Calculated properties

According to rVV10, Ba2SnPbO6 in I4/m (remark: doubtful: it includes the strain energy of another functional's geometry) has a ΔHf of -2.17 eV per atom.
At the LAK level, W2MoS5Se in Cm, monoclinic (remark: doubtful: it includes the strain energy of another functional's geometry) shows a ΔHf of -0.81 eV per atom.